First-principles data

Crystal, System, Functional, Remark, Result
CHCHCHCHC(ads) → CCHCHCHC(ads) + H(ads) on the Ir(211) surface, -, harmonic transition-state theory on optB88-vdW//rev-vdW-DF2, the same calculation in rev-vdW-DF2 missed its lab check on barriers, "lg(k_fwd/s⁻¹) at 200 °C 10.4; lg(k_fwd/s⁻¹) at 300 °C 11.0; lg(k_fwd/s⁻¹) at 400 °C 11.4; common logarithm of the rate constant of the back reaction in s⁻¹ per site, at 300 °C and unit coverages 8.1"
"fcc Ag symmetric tilt GB (Σ = 25, GB plane (430), tilt axis [001])", -, DFT (r2SCAN), not checked against measurements; may depend on the cell's size, "ideal fracture energy referenced to plain, relaxed crystal surfaces 1.82 J/m²"
isolated Rh adatom on Rh(111) with 0.25 ML of Sb substituted into the surface layer, -, DFT-PBEsol, the added element's arrangement is assumed, "distance to the closest Rh atom at the energetically most favorable site 2.47 Å; height h at the preferred adsorption site, above the top atom of the clean surface 1.70 Å; net atomic charge from Bader analysis at the most stable site -0.12 e; magnitude of the Hirshfeld atomic spin population N↑ − N↓ of the adatom at the minimum-energy site 0.00 μB"
isolated neutral O–Rb diatomic system, most stable electronic state found within the spin-unrestricted approach, scalar-relativistic r2SCAN, -, ⟨S²⟩ at 1.6 Å 0.75; ⟨S²⟩ at 1.8 Å 0.76; ⟨S²⟩ at 2 Å 0.76
gas-phase reaction Cr(C2Me2)(CO)5 → Cr(CO)5 + butyne, "C2Me2: 2-butyne, butyne: 2-butyne", a collision-limit estimate on r2SCAN-D4//PBE0-D3(BJ), not checked against measurements, upper limit of log10 k∞ (k∞ in s⁻¹) at 200 °C 7.0; upper limit of log10 k∞ (k∞ in s⁻¹) at 300 °C 9.0; upper limit of log10 k∞ (k∞ in s⁻¹) at 400 °C 10.4
"hydroxylated α-cristobalite SiO₂(101) (single silanols, 4.9 OH/nm²)", "N atom (in C3H10HfNO2; bonded to 2 C and Hf) of the adsorbed product of the step O-Hf(NEtMe)2(OH)* + H2O → O-Hf(NEtMe)(OH)2* + HNEtMe (earlier: Hf(NEtMe)4 binds at O-H and loses NEtMe as HNEtMe, then H2O replaces the grafted group's NEtMe with OH, releasing HNEtMe), surface concentration Γ = 0.61 nm⁻²", HSE06 ΔSCF on r2SCAN+rVV10 geometries, "its lab check passed, but had no case like this; the product may have lower forms", "N 1s core ionization energy (relative to the vacuum level of the surface with no adsorbate, calibrated using one experimental peak) 403.46 eV"
P at the (20-21)[1-210] symmetric tilt grain boundary in hcp Ru, "substituting for Ru, 1.39 solute atoms per nm²", DFT (r2SCAN), -, nearest-neighbour P–Ru spacing (minimum) 2.29 Å; Bader charge qB of the P impurity -0.31 e; solute-induced expansion normal to the boundary (relative to the clean boundary) -0.03 Å
hydroxylated monoclinic HfO₂(1̄11) with 2.3 terminal and 2.3 bridging OH/nm², "reaction O-H* + Mo(NtBu)2(NMe2)2 → O-Mo(NtBu)2(NMe2)* + HNMe2 (first ligand exchange), surface supercell of 1.31 nm²", r2SCAN+rVV10, not checked against measurements, "E_ads before reaction (negative = bound) -2.16 eV; energy of the separated products relative to the separated reactants -1.45 eV; best-site reaction energy including product desorption, from separated reactants to separated products (best of the sites found) -2.74 eV; energy of the adsorbed products relative to the separated reactants, before desorption -2.37 eV; energy required to desorb the gaseous product 0.92 eV"
"Sr-substituted, oxygen-deficient TiO₂ (α-PbO₂ type, 1 Ti replaced and 1 O removed per 16 f.u.)", "minimum-energy configuration among those examined, at zero applied stress", DFT (LDA), the same calculation in r2SCAN+rVV10 missed its lab check; the rutile cell is partly reconstructed; the rutile cell can't hold a distortion that may lower it; the α-PbO2-type cell is partly reconstructed; these methods wrongly put other TiO2 phases below rutile; the α-PbO2-type cell's phonons weren't tested, ΔE_tot w.r.t. the rutile-type phase -65.5 meV per formula unit
organosilica glass (SiCOH) with equimolar CH3 and Si (model composition Si₂₂C₂₂O₃₃H₆₆), "reaction Si-CH3 + HF → Si-F + CH4 of one molecule with one Si-CH3 bond, single site chosen for a low-energy transition state: bond length 1.85 Å, Si under attack with 2 O and 2 C neighbors, departing C with 3 H and 1 Si neighbors and angles to the bond of 111°, 111° and 113°", rev-vdW-DF2 on r2SCAN+rVV10 geometries, "barely checked against measurements; the glass is a bond-switching model; probably about 0.2 eV too low, to judge by coupled cluster on molecules", saddle-point energy (isolated molecule + pristine glass taken as zero) 1.24 eV; ΔE‡ relative to the molecule's lowest minimum beside the bond 1.70 eV
amorphous InGaZnO4 (cooled at 3 K/ps), "O atom (bonded to 3 Ga; 2.74 Å from the defect) at interstitial H (charge +1; as a hydroxyl; nearest metals Ga at 2.3 Å, In at 2.5 Å, In at 2.8 Å, In at 3.1 Å and Zn at 3.2 Å)", LAK on r2SCAN geometries, such values missed their lab check; a learned potential made the glass, C_Q(¹⁷O) 5.00 MHz
isolated neutral P–Cr diatomic system, "sign convention: + for a positive Cr end, state: lowest found", scalar-relativistic r2SCAN, -, dipole at 0.2 Å internuclear separation -2.28 D; dipole at 0.25 Å internuclear separation -3.08 D; dipole at 0.3 Å internuclear separation 2.02 D; dipole at 0.35 Å internuclear separation 1.96 D; dipole at 0.4 Å internuclear separation 1.96 D; dipole at 0.45 Å internuclear separation 1.12 D
amorphous In-Ga-Zn oxide (In:Ga:Zn = 1:3:2), "In atom (bonded to 6 O; to 5 O without the defect; 2.30 Å from the defect) at an O vacancy (charge +2; the missing O was bonded to 2 In, 1 Ga and 1 Zn; nearest metals Ga at 2.1 Å, In at 2.3 Å, Zn at 2.5 Å, In at 2.7 Å and Ga at 3.6 Å)", HSE06 on r2SCAN geometries, "such values missed their lab check, which had only other elements; a learned potential made the glass; includes a lasting rearrangement of the glass; the sign means little, as η is near 1", ¹¹⁵In NMR quadrupolar coupling parameter C_Q -263 MHz
clean Si-Co-Si trilayer-terminated CoSi₂(111), "surface Si atom (bonded to H, 3 Co and 3 Si; level with the adsorbate-free surface's top heavy atom) beside reacted AlHMe2 (split into CH3Al (on Co and Si), H (on Co and Si) and CH3 (on Si)), surface concentration Γ = 0.91 nm⁻²", r2SCAN+rVV10, other products may be lower, bond length d(Si-H) 1.69 Å; d_min(Si–Co) 2.23 Å; largest bonded Si–Co distance 2.30 Å; minimum Si–Si bond length 2.58 Å; longest Si-Si bond distance 2.59 Å
Mg-doped Pbcn HfO₂ (3.12 cat.% Mg) with compensating O vacancies on 1.56% of O sites, "σ = 0, single SQS configuration, Hf₃₁MgO₆₃", DFT-PBEsol, not checked against measurements, calculated band gap (counting any defect levels) 4.01 eV
gas-phase reaction BMe2(hfac) → BMe2 + hfac, hfac: hexafluoroacetylacetonato, ωB97M-V//PBE0-D3(BJ), not checked against measurements, BDE_298 554.0 kJ mol⁻¹; Gibbs free energy change of the reaction at 298 K and 1 bar 485 kJ mol⁻¹; Gibbs free energy change of the reaction at 500 K and 1 bar 439 kJ mol⁻¹; Gibbs free energy change of the reaction at 700 K and 1 bar 392 kJ mol⁻¹